compound, case, functional, remark, ⁶⁹Ga isotropic hyperfine coupling constant [MHz], smallest-magnitude ⁶⁹Ga A-tensor principal value [MHz], principal ⁶⁹Ga hyperfine coupling constant of intermediate magnitude [MHz], largest-magnitude ⁶⁹Ga A-tensor principal component [MHz]
Ga2O3 in the amorphous state, "Ga atom (neighbours O at 1.85, 1.85, 1.87 and 1.88 Å; nearest metal Ga at 3.09 Å; 4.12 Å from the defect) at an O vacancy (charge +1; the missing O was bonded to 3 Ga; nearest metals Ga at 1.8 Å, Ga at 2.1 Å, Ga at 3.0 Å, Ga at 3.2 Å and Ga at 3.3 Å)", DFT (r2SCAN), not checked against measurements; a learned potential made the glass; this method's Ga and In couplings were 30 to 70% too small in two measured radicals; the isotropic part lacks core polarization; this form is never the stable one in HSE06, 39.7, 38.0, 38.5, 42.7
melt-quenched amorphous InGaZnO4 (quench rate 270 K/ps), "Ga atom (neighbours O at 1.79, 1.89 and 1.90 Å; nearest metal Ga at 2.98 Å; 1.7 Å from the defect) with the most spin in its sphere at an O vacancy (charge +1; the missing O was bonded to 1 In, 1 Ga and 2 Zn; nearest metals Ga at 1.7 Å, In at 2.4 Å, Zn at 2.4 Å, Zn at 2.9 Å and Zn at 3.4 Å)", HSE06 on r2SCAN geometries, not checked against measurements; a learned potential made the glass; the structure isn't a minimum in HSE06; this method's Ga and In couplings were 30 to 70% too small in two measured radicals; the isotropic part lacks core polarization; this form is never the stable one in HSE06, 1501, 1434, 1440, 1627